DFT results

r2SCAN+rVV10 with HSE06 band edges gives R-3m NaHoS2(10-14) on Fd-3m Si(100) (remark: 4f levels left out) a valence-band offset (NaHoS2 minus Si) of -1.47 eV and a conduction-band offset (NaHoS2 minus Si) of 0.53 eV.

hybrid DFT (HSE06) gives tetragonal MgSiAs2(001) deposited on cubic InP(100), lattice match 2 (remark: not checked against measurements) a valence-band offset (MgSiAs2 minus InP) of 0.09 eV.

r2SCAN+rVV10 with HSE06 band edges predicts that trigonal HfS2(0001) deposited on cubic CuCl(111)A has a valence-band offset (HfS2 minus CuCl) of -0.78 eV and a conduction-band offset (HfS2 minus CuCl) of -1.30 eV.

r2SCAN+rVV10 with HSE06 band edges predicts that cubic RbI(110) deposited on cubic SiC2N4(110) has a valence-band offset (RbI minus SiC2N4) of 1.47 eV and a conduction-band offset (RbI minus SiC2N4) of 0.52 eV.

r2SCAN+rVV10 with HSE06 band edges gives orthorhombic FeSe2(101) deposited on tetragonal InGaAs2(001) [zincblende (100)] a valence-band offset (FeSe2 minus InGaAs2) of -0.26 eV and a conduction-band offset (FeSe2 minus InGaAs2) of 0.74 eV.

r2SCAN+rVV10 with dielectric-dependent hybrid r2SCAN band edges predicts that tetragonal ZnSnAs2(100) deposited on cubic GaSb(100), lattice match 2 (remark: not checked against measurements) has a valence-band offset (ZnSnAs2 minus GaSb) of -0.37 eV.

r2SCAN+rVV10 with HSE06 band edges gives cubic CuCl(100) deposited on tetragonal ZnGeP2(100), lattice match 2 (remark: this method missed its lab check) a valence-band offset (CuCl minus ZnGeP2) of -0.39 eV and a conduction-band offset (CuCl minus ZnGeP2) of 0.11 eV.

r2SCAN+rVV10 with HSE06 band edges predicts that orthorhombic CaNb2O4(010) deposited on trigonal GeO2(10-10) has a valence-band offset (CaNb2O4 minus GeO2) of 5.10 eV and a conduction-band offset (CaNb2O4 minus GeO2) of 1.76 eV.

r2SCAN+rVV10 with HSE06 band edges gives cubic ZnAl2O4(111) deposited on α-BiNbO4(010) (remark: this method missed its lab check) a valence-band offset (ZnAl2O4 minus BiNbO4) of -0.19 eV.

r2SCAN+rVV10 with HSE06 band edges gives zinc-blende ZnTe(111)B deposited on rhombohedral GeSb2Te4(0001) (remark: this method missed its lab check) a valence-band offset (ZnTe minus GeSb2Te4) of 0.22 eV and a conduction-band offset (ZnTe minus GeSb2Te4) of 2.13 eV.

hybrid DFT (HSE06) predicts that I-42d CdSiAs2(101) on I-42d AgGaS2(101) (remark: this method missed its lab check) has a valence-band offset (CdSiAs2 minus AgGaS2) of 0.30 eV and a conduction-band offset (CdSiAs2 minus AgGaS2) of -0.52 eV.

r2SCAN+rVV10 with HSE06 band edges predicts that orthorhombic AlInN2(100) [wurtzite (11-20)] deposited on hexagonal PbI2(0001) [4H polytype] (remark: this method missed its lab check) has a valence-band offset (AlInN2 minus PbI2) of -0.06 eV and a conduction-band offset (AlInN2 minus PbI2) of 0.41 eV.

r2SCAN+rVV10 with HSE06 band edges predicts that orthorhombic MgSiN2(010) deposited on cubic C(110) (remark: this method missed its lab check) has a valence-band offset (MgSiN2 minus C) of -1.18 eV and a conduction-band offset (MgSiN2 minus C) of -0.89 eV.

r2SCAN+rVV10 with HSE06 band edges predicts that tetragonal BaSrTi2O6(110) [perovskite (100)] deposited on tetragonal CaHCl(001) has a valence-band offset (BaSrTi2O6 minus CaHCl) of 0.69 eV and a conduction-band offset (BaSrTi2O6 minus CaHCl) of -0.92 eV.

r2SCAN+rVV10 with HSE06 band edges gives orthorhombic BiF3(101) deposited on tetragonal PdSe(110) a valence-band offset (BiF3 minus PdSe) of -2.73 eV and a conduction-band offset (BiF3 minus PdSe) of 1.80 eV.

r2SCAN+rVV10 gives tetragonal MgSiAs2(001) deposited on tetragonal CdSnP2(100) (remark: not checked against measurements) a valence-band offset (MgSiAs2 minus CdSnP2) of -0.01 eV.

r2SCAN+rVV10 with HSE06 band edges predicts that rhombohedral GeSb2Te4(0001) deposited on hexagonal Na3P(0001) (remark: this method missed its lab check) has a valence-band offset (GeSb2Te4 minus Na3P) of -0.02 eV and a conduction-band offset (GeSb2Te4 minus Na3P) of -1.06 eV.

r2SCAN+rVV10 with HSE06 band edges predicts that rhombohedral Sr3P2O8(01-12) deposited on orthorhombic La3TaO7(001) has a valence-band offset (Sr3P2O8 minus La3TaO7) of -1.11 eV and a conduction-band offset (Sr3P2O8 minus La3TaO7) of 1.50 eV.

r2SCAN+rVV10 with HSE06 band edges gives cubic CuBr(100) deposited on tetragonal InGaAs2(001) [zincblende (100)], lattice match 3 (remark: not checked against measurements) a valence-band offset (CuBr minus InGaAs2) of -0.12 eV.

r2SCAN+rVV10 with HSE06 band edges gives cubic Li2Se(111) deposited on rhombohedral Bi2Te3(0001) a valence-band offset (Li2Se minus Bi2Te3) of -0.03 eV and a conduction-band offset (Li2Se minus Bi2Te3) of 3.56 eV.

r2SCAN+rVV10 with HSE06 band edges gives trigonal BaMg2Bi2(10-11) deposited on cubic antiperovskite Ca3PN(100) (remark: this method missed its lab check) a valence-band offset (BaMg2Bi2 minus Ca3PN) of 0.39 eV.

r2SCAN+rVV10 with HSE06 band edges gives cubic C(100) deposited on cubic ZrOS(100) a valence-band offset (C minus ZrOS) of 1.04 eV and a conduction-band offset (C minus ZrOS) of 2.87 eV.

r2SCAN+rVV10 with HSE06 band edges gives rhombohedral BaTiO3(11-20) deposited on tetragonal ZnCN2(110) a valence-band offset (BaTiO3 minus ZnCN2) of -1.28 eV and a conduction-band offset (BaTiO3 minus ZnCN2) of -2.54 eV.

r2SCAN+rVV10 with HSE06 band edges gives cubic BP(100) deposited on orthorhombic AlO2H(100) a valence-band offset (BP minus AlO2H) of 4.62 eV and a conduction-band offset (BP minus AlO2H) of -1.28 eV.

r2SCAN+rVV10 with HSE06 band edges predicts that cubic PbTiO3(100) deposited on rhombohedral MoS2(0001) has a valence-band offset (PbTiO3 minus MoS2) of -0.38 eV and a conduction-band offset (PbTiO3 minus MoS2) of 0.90 eV.

r2SCAN+rVV10 with HSE06 band edges predicts that Fd-3m ZnAl2S4(100) on P63/mmc BaNiO3(11-20) (remark: this method missed its lab check) has a valence-band offset (ZnAl2S4 minus BaNiO3) of 1.94 eV and a conduction-band offset (ZnAl2S4 minus BaNiO3) of 2.18 eV.

hybrid DFT (HSE06) predicts that I-42d MgGeAs2(001) on P-4m2 AlInAs2(001) [zincblende (100)] (remark: not checked against measurements) has a valence-band offset (MgGeAs2 minus AlInAs2) of 0.01 eV and a conduction-band offset (MgGeAs2 minus AlInAs2) of 0.12 eV.

r2SCAN+rVV10 with HSE06 band edges predicts that P4mm BaTiO3(210) on I-42d AgAlTe2(110) has a valence-band offset (BaTiO3 minus AgAlTe2) of -2.24 eV and a conduction-band offset (BaTiO3 minus AgAlTe2) of -0.92 eV.

r2SCAN+rVV10 with HSE06 band edges gives cubic ScN(100) deposited on SiC(110) (F-43m) (remark: this method missed its lab check) a valence-band offset (ScN minus SiC) of 0.53 eV and a conduction-band offset (ScN minus SiC) of -0.77 eV.

r2SCAN+rVV10 with HSE06 band edges gives hexagonal InN(11-20) deposited on tetragonal AlInAs2(001) [zincblende (100)] (remark: this method missed its lab check) a valence-band offset (InN minus AlInAs2) of -0.85 eV and a conduction-band offset (InN minus AlInAs2) of -1.56 eV.

r2SCAN+rVV10 with HSE06 band edges predicts that tetragonal TeO2(110) deposited on monoclinic SrGeO3(10-1) has a valence-band offset (TeO2 minus SrGeO3) of 1.19 eV and a conduction-band offset (TeO2 minus SrGeO3) of 0.05 eV.

r2SCAN+rVV10 gives cubic InP(100) deposited on tetragonal ZnSnAs2(100), lattice match 2 (remark: not checked against measurements) a valence-band offset (InP minus ZnSnAs2) of -0.48 eV and a conduction-band offset (InP minus ZnSnAs2) of 0.29 eV.